Calculations on a v_O⁰ center (site 1 of 4) in Cs2V5O13 (I4mm) (40-atom supercell, referenced to the pure elements) with DFT-r2SCAN yield a defect formation energy of 4.16 eV. Calculations on an As_i⁰ center in BaVAsO6 (P312) (27-atom supercell, referenced to the pure elements) with DFT-PBEsol yield a defect formation energy of 2.14 eV. Calculations on a V_Bi⁰ center in Ba5BiAs2 (I4/mcm) (32-atom supercell, referenced to the pure elements) with DFT-r2SCAN yield a defect formation energy of 3.67 eV. With PET-OMat-S (machine-learned potential), we obtain for a V_Pd⁰ center (7-fold site) in Ca3Pd7Ag2 (C2/m) (36-atom supercell, referenced to the pure elements) a defect formation energy of 1.35 eV. With DFT-r2SCAN, we obtain for a B_i⁰ center in ScTi2Pt9 (P4/mmm) (24-atom supercell, referenced to the pure elements) a defect formation energy of 1.03 eV. Calculations on an As_P⁰ center (next to 1 As and 4 Mo) in ordered MoP1.5As0.5 (Cm) (36-atom supercell, referenced to the pure elements) with DFT-r2SCAN yield a defect formation energy of 0.76 eV. With DFT-PBEsol, we obtain for a Sb_i⁰ center in RbSbS2 (P-1) (32-atom supercell, referenced to the pure elements) a defect formation energy of 1.90 eV. With DFT-PBEsol, we obtain for a N_C⁰ center (next to 4 Nb and 1 Ti) in TiNbCN (P-6m2) (36-atom supercell, referenced to the pure elements) a defect formation energy of -1.62 eV. With MACE-MPA-0 (machine-learned potential), we obtain for a neutral W vacancy (site 1 of 2) in W4MoSi10 (Immm) (30-atom cell, from the pure elements) a defect formation energy of 3.06 eV. With SevenNet-l3i5 (machine-learned potential), we obtain for a neutral Ga vacancy in MnRh3Ga2 (P-3m1) (36-atom cell, from the pure elements) a defect formation energy of 2.25 eV. With optB88-vdW, we obtain for an O_i⁰ center in NaCaLuH6 (P-6) (54-atom supercell, referenced to the pure elements) (remark: doubtful: it includes the strain energy of another functional's geometry) a defect formation energy of -3.74 eV. With TM, we obtain for a V_Al⁰ center (site 1 of 2) in Al3B2As5 (I-4m2) (50-atom supercell, referenced to the pure elements) (remark: doubtful: it includes the strain energy of another functional's geometry) a defect formation energy of 2.17 eV. Calculations on a Tl_i⁰ center in RbHgTlCl6 (P312) (27-atom supercell, referenced to the pure elements) with r2SCAN+D3(BJ)-ATM yield a defect formation energy of -0.43 eV. Calculations on a Pt_Ag⁰ center (site 5 of 7) in PtPdAg14 (Amm2) (32-atom supercell, referenced to the pure elements) with DFT-HSE06 (remark: doubtful: it includes the strain energy of another functional's geometry) yield a defect formation energy of -0.03 eV. Calculations on a V_S⁰ center (site 4 of 6) in Cd5ZnS6 (Pm) (24-atom supercell, referenced to the pure elements) with DFT (LDA) (remark: doubtful: it includes the strain energy of another functional's geometry) yield a defect formation energy of 3.19 eV. Calculations on a V_Sr⁰ center (9-fold site) in Sr2LaCoMnO7 (I4mm) (48-atom supercell, referenced to the pure elements) with DFT-HSE06 (remark: doubtful: it includes the strain energy of another functional's geometry) yield a defect formation energy of 8.20 eV. Calculations on a Co_i⁰ center in YbCoIn5 (P4/mmm) (28-atom supercell, referenced to the pure elements) with r2SCAN+rVV10 yield a defect formation energy of 1.23 eV. With DFT (LDA), we obtain for a V_Ge⁰ center (next to 1 Si and 3 Sn) in ordered Sn0.5Si0.125Ge0.375 (Pm) (32-atom supercell, referenced to the pure elements) (remark: doubtful: it includes the strain energy of another functional's geometry) a defect formation energy of 1.58 eV. Calculations on a V_Ge⁰ center in CuIrGeS4 (Imma) (28-atom supercell, referenced to the pure elements) with SOGGA11 yield a defect formation energy of 3.92 eV. Calculations on a V_N⁰ center in Sr2PtAuN (P4/mmm) (30-atom supercell, referenced to the pure elements) with DFT-HSE06 (remark: doubtful: it includes the strain energy of another functional's geometry) yield a defect formation energy of 1.30 eV. With DFT (LDA), we obtain for a Ga_As⁰ center (next to 3 Ga and 1 In) in In2Ga2P3As (Pm) (32-atom supercell, referenced to the pure elements) (remark: doubtful: it includes the strain energy of another functional's geometry) a defect formation energy of 1.66 eV. Calculations on a V_Sr⁰ center in Sr2BiF2 (I4/mmm) (25-atom supercell, referenced to the pure elements) with r2SCAN+D4+SOC yield a defect formation energy of 4.20 eV. Calculations on a V_W⁰ center (site 2 of 3) in W3Si5C8 (Cm) (32-atom supercell, referenced to the pure elements) with DFT-PBEsol yield a defect formation energy of 2.36 eV. With DFT-r2SCAN, we obtain for a neutral Co vacancy in CoCu2Al4 (R-3m) (28-atom cell, from the pure elements) (remark: doubtful) a defect formation energy of 1.52 eV.